Calculated properties

rhombohedral Na3Sc3UTe8 [No. 166]; r²SCAN+rVV10; in-plane (ab) hole effective mass 0.56 m_e; hole effective mass along c 9.0 m_e
triclinic TbMoO4Br [No. 2]; r2SCAN meta-GGA; hole mass along the a-axis 0.39 m_e
monoclinic Tl6IBr5 [No. 12]; r²SCAN+rVV10; [10−1] hole mass 0.39 m_e; b-axis hole mass m_h,b 0.45 m_e; [101] hole mass 0.46 m_e
rhombohedral Na4TlIn3O8 [No. 166]; r2SCAN meta-GGA; in-plane (ab) hole effective mass 2.9 m_e
orthorhombic LiCdNbO4 [No. 63]; r2SCAN meta-GGA; hole mass along the a-axis 1.6 m_e; hole effective mass along c 2.1 m_e; b-axis hole mass m_h,b 2.5 m_e
monoclinic AgSiF5 [No. 15]; r2SCAN meta-GGA; hole effective mass at 6 degrees from the crystallographic c direction 14 m_e; b-axis hole mass m_h,b 22 m_e; hole effective mass at 6° from the a* axis 33 m_e
tetragonal Li4UO5 [No. 87]; r2SCAN meta-GGA; in-plane (ab) hole effective mass 6.2 m_e; hole effective mass along c 3.9 m_e
CsRb2TlCl6 [R-3]; r²SCAN+rVV10; in-plane (ab) hole effective mass 8.4 m_e; hole effective mass along c 10 m_e
monoclinic BaAgScTe3 [No. 11]; r²SCAN+rVV10; b-axis hole mass m_h,b 0.21 m_e; effective hole mass 16° away from the [101] direction 0.72 m_e; effective hole mass 9° away from the [10−1] direction 1.4 m_e
monoclinic CaFeF5 [No. 15]; r²SCAN+U; hole effective mass perpendicular to the bc plane 1.2 m_e; b-axis hole mass m_h,b 41 m_e
Bi2CuF12 [P-1]; r²SCAN+rVV10; hole effective mass at 18° from the a* axis 2.2 m_e; hole mass m_h at 18° off the b-axis 17 m_e; effective mass of holes at 8° to the ab-plane normal 34 m_e
tetragonal Li2AgAsS4 [No. 121]; r2SCAN meta-GGA; in-plane (ab) hole effective mass 1.2 m_e; hole effective mass along c 3.3 m_e
orthorhombic Sr4RuNbO8 [No. 65]; r2SCAN meta-GGA; hole effective mass along c 1.2 m_e; hole mass along the a-axis 1.3 m_e
Sr3WO6 [C2/m]; r2SCAN meta-GGA; effective mass of holes at 3° to the ab-plane normal 2.5 m_e; hole band mass in a direction inclined at 3° to [100] 2.9 m_e; b-axis hole mass m_h,b 3.9 m_e
monoclinic C13H13N3OS [No. 4]; r²SCAN+rVV10; hole band mass in a direction inclined at 12° to [100] 4.2 m_e; b-axis hole mass m_h,b 5.0 m_e; effective mass of holes at 12° to the ab-plane normal 8.8 m_e
rhombohedral Cs3Tl3CaCl8 [No. 166]; r²SCAN+rVV10; in-plane (ab) hole effective mass 1.6 m_e; hole effective mass along c 3.5 m_e
tetragonal Sr8Sb5Br [No. 82]; r²SCAN+rVV10; in-plane (ab) hole effective mass 0.57 m_e; hole effective mass along c 0.84 m_e
YOI [P4/nmm]; r²SCAN+rVV10; in-plane (ab) hole effective mass 0.51 m_e; hole effective mass along c 2.9 m_e
VSF3 [P21/c]; r²SCAN+U; b-axis hole mass m_h,b 23 m_e; hole effective mass at 2 degrees from the crystallographic c direction 42 m_e
CrTi3(PO4)6 [R3]; r2SCAN meta-GGA; in-plane (ab) hole effective mass 12 m_e; hole effective mass along c 5.4 m_e
Cs3CdMn2Cl9 [P-3m1]; r²SCAN+U+rVV10; in-plane (ab) hole effective mass 3.1 m_e; hole effective mass along c 8.6 m_e
triclinic C7H12ClNO3S [No. 2]; r²SCAN+rVV10; hole band mass in a direction inclined at 7° to [100] 2.6 m_e; effective mass of holes at 20° to the ab-plane normal 5.2 m_e; effective hole mass 25° away from the [01−1] direction 45 m_e
monoclinic NaCuF5 [No. 15]; r2SCAN meta-GGA; hole effective mass along c 0.30 m_e; b-axis hole mass m_h,b 10 m_e
Rb2AgInCl6 [R-3]; r²SCAN+rVV10; in-plane (ab) hole effective mass 0.95 m_e; hole effective mass along c 0.94 m_e
monoclinic RbYNiS3 [No. 11]; r²SCAN+rVV10; b-axis hole mass m_h,b 0.71 m_e; effective hole mass 5° away from the [101] direction 12 m_e
monoclinic BaCo2Sn2O7 [No. 12]; r²SCAN+U; hole effective mass at 13 degrees from the crystallographic c direction 4.6 m_e; b-axis hole mass m_h,b 8.4 m_e; hole effective mass at 13° from the a* axis 16 m_e
orthorhombic Na2MnBr2Cl2 [No. 65]; r²SCAN+U+rVV10; hole effective mass along c 0.49 m_e
CsSrVBr6 [P312]; r²SCAN+U+rVV10; in-plane (ab) hole effective mass 9.5 m_e; hole effective mass along c 13 m_e
hexagonal RbAgBrF [No. 187]; r²SCAN+rVV10; in-plane (ab) hole effective mass 3.5 m_e; hole effective mass along c 0.63 m_e
europium chlorapatite (Eu5(PO4)3Cl); r2SCAN meta-GGA; hole effective mass along c 28 m_e
monoclinic RbPr(CO3)2 [No. 15]; r2SCAN meta-GGA; effective mass of holes at 20° to the ab-plane normal 3.4 m_e; b-axis hole mass m_h,b 7.1 m_e; effective hole mass 10° away from the [10−1] direction 17 m_e
trigonal NaLiCeF6 [No. 163]; r2SCAN meta-GGA; in-plane (ab) hole effective mass 10 m_e; hole effective mass along c 12 m_e